| formula | space group | case | functional | remark | result | measured |
|---|---|---|---|---|---|---|
| Zn2GePbAs4 | Fmm2 | - | v2-sregTM | - | DOS near EF (about ±0.4 eV) 0.109 states/eV per atom | - |
| PdZrWSe₆ | - | Se-site Cl (Cl_Se) (site 4 of 6) in a sheet, 1-in-18 replacement | r2SCAN+SOC | - | DOS near EF (about ±0.4 eV) 0.238 states/eV per atom | - |
| Pt7Cu | Fm-3m | Pb substituting for Pt (next to 2 Cu and 10 Pt), 14.3% Pb | HSE06 hybrid DFT | - | DOS near EF (about ±0.4 eV) 0.550 states/eV per atom | - |
| V₈Se₃S | I4mm | - | r2SCAN+D3(BJ) | - | DOS near EF (about ±0.4 eV) 0.728 states/eV per atom; energy relative to the composition-weighted average of V₂Se and V₂S in their P4/nmm forms 0.883 meV/atom | - |
| L10 CoPt | - | Co-site Sc (Sc_Co), 1-in-16 replacement | HISS | doubtful: the cells may be in different spin or electronic states, so their differences needn't come from the stated change | DOS near EF (about ±0.4 eV) 0.297 states/eV per atom; degree of spin polarisation around EF -29.98 %; M_tot per cell 37.5 Bohr magnetons | - |
| FeCo2F6 | P-31m | Al substituting for Co, 1 in 6 | r2SCAN meta-GGA | doubtful: the cells may differ in a second way, such as a distortion that only some of them made, so their differences needn't come from the stated change | DOS near EF (about ±0.4 eV) 0.327 states/eV per atom; degree of spin polarisation around EF -14.39 % | - |
| Ta₄AlC₃ | P6₃/mmc | - | HISS | - | DOS near EF (about ±0.4 eV) 0.269 states/eV per atom | - |
| Ir₄Si₅ | P2₁/m | - | r2SCAN+SOC | - | DOS near EF (about ±0.4 eV) 0.172 states/eV per atom | - |
| YV₂Pd₉ | P4/mmm | neutral vacant Pd site (Va_Pd) (site 1 of 4), 24-site supercell | DFT (PBEsol) | - | DOS near EF (about ±0.4 eV) 0.802 states/eV per atom; degree of spin polarisation around EF 63.71 %; M_tot per cell 3.708 Bohr magnetons; highest spin moment of any atom 1.048 Bohr magnetons | - |
| Zr₇Te | Fm-3m | - | r2SCAN+SOC | - | DOS near EF (about ±0.4 eV) 1.125 states/eV per atom | - |
| Sc₆Ge₂PS₃ | C2/m | neutral S on the Ge site (S_Ge), 36-site supercell | HSE06 hybrid DFT | - | DOS near EF (about ±0.4 eV) 0.238 states/eV per atom | - |
| ZrIr₂Pt | P4/mmm | neutral vacant Pt site (Va_Pt), 32-site supercell | vdW-DF | - | DOS near EF (about ±0.4 eV) 0.645 states/eV per atom | - |
| SnHf₂MoS₈ | C2/m | neutral vacant S site (Va_S) (next to 2 Hf and 1 Sn), 24-site supercell | r2SCAN meta-GGA | - | DOS near EF (about ±0.4 eV) 0.370 states/eV per atom | - |
| In4Se3S2 | C2/m | Sb substituting for Se (5-fold site), 11.1% Sb | BEEF-vdW | - | DOS near EF (about ±0.4 eV) 0.238 states/eV per atom | - |
| BaNb₄O₆ | Cmmm | - | HSE06 hybrid DFT | - | DOS near EF (about ±0.4 eV) 0.163 states/eV per atom | - |
| WMoCr | P3m1 | neutral vacant W site (Va_W) (14-fold site), 36-site supercell | DFT-LDA | - | DOS near EF (about ±0.4 eV) 0.750 states/eV per atom | - |
| Mn3FeNi12 | Cmmm | neutral H interstitial, 32-atom cell | HSE06 hybrid DFT | - | DOS near EF (about ±0.4 eV) 0.188 states/eV per atom; degree of spin polarisation around EF -0.04 %; M_tot per cell 46.1 Bohr magnetons; highest spin moment of any atom 3.884 Bohr magnetons | - |
| ZnNiGaO4 | Imma | Au substituting for Zn, 1 in 4 | r2SCAN meta-GGA | - | DOS near EF (about ±0.4 eV) 0.215 states/eV per atom; degree of spin polarisation around EF 83.83 %; M_tot per cell 3 Bohr magnetons; highest spin moment of any atom 1.100 Bohr magnetons | - |
| Sc2SbBi | P63/mmc | Y substituting for Sc, 1 in 16 | DFT (PBEsol) | doubtful | DOS near EF (about ±0.4 eV) 0.282 states/eV per atom | - |
| Ba₂AgO₃ | Immm | Ag-site Pb (Pb_Ag), x_Pb = 20% | rVV10 | - | DOS near EF (about ±0.4 eV) 0.134 states/eV per atom | - |
| CuAu-type NiPt | - | Pt-site Cd (Cd_Pt), x_Cd = 6.25% | MS-B86bl | doubtful: the cells may be in different spin or electronic states, so their differences needn't come from the stated change | DOS near EF (about ±0.4 eV) 0.945 states/eV per atom; degree of spin polarisation around EF -38.36 %; M_tot per cell 18.7 Bohr magnetons; highest spin moment of any atom 0.914 Bohr magnetons | - |
| güggenite (MgCu₂O₃) | - | O-site N (N_O) (4-fold site), 1-in-24 replacement | DFT (PBEsol) | - | DOS near EF (about ±0.4 eV) 0.331 states/eV per atom | - |
| Rh₂Au₃Zn₄ | P-3m1 | neutral Rh on the Au site (Rh_Au) (next to 6 Rh and 8 Zn), 36-site supercell | r2SCAN meta-GGA | - | DOS near EF (about ±0.4 eV) 0.262 states/eV per atom | - |
| NbRuAu | Cmcm | neutral Au on the Nb site (Au_Nb), 36-site supercell | r2SCAN meta-GGA | - | DOS near EF (about ±0.4 eV) 0.474 states/eV per atom | - |
| MgCu₂SnTe₄ | P-42m | neutral Te on the Sn site (Te_Sn), 32-site supercell | optB88-vdW | - | DOS near EF (about ±0.4 eV) 0.234 states/eV per atom | - |
| BaSrGa6In2 | P4mm | - | r2SCAN meta-GGA | doubtful | DOS near EF (about ±0.4 eV) 0.299 states/eV per atom | - |
| MnGaGe | P4/nmm | - | DFT (PBEsol) | - | DOS near EF (about ±0.4 eV) 0.590 states/eV per atom; degree of spin polarisation around EF -39.13 %; highest spin moment of any atom 1.787 Bohr magnetons | ordered moment = 1.66 μB (Cu2Sb type, for Mn, M(I) site) |
| RhAg2Au6 | Immm | - | DFT (PBEsol) | - | DOS near EF (about ±0.4 eV) 0.536 states/eV per atom; energy relative to the composition-weighted average of RhAu₈ and RhAg₈ in their I4/mmm forms -37.70 meV/atom | - |
| Ti₃AlO | Cmcm | neutral Al on the Ti site (Al_Ti) (15-fold site), 30-site supercell | AM05 | - | DOS near EF (about ±0.4 eV) 0.619 states/eV per atom | - |
| Ti₂ZnN MAX phase | - | - | MS-PBEl | - | DOS near EF (about ±0.4 eV) 0.499 states/eV per atom | - |
| Ba₃MgO | Pm-3m | - | v2-sregTM | - | DOS near EF (about ±0.4 eV) 0.959 states/eV per atom | - |
| HfTaNb | P3m1 | Nb-site vanadium, 1-in-9 replacement | r2SCAN meta-GGA | - | DOS near EF (about ±0.4 eV) 1.207 states/eV per atom | - |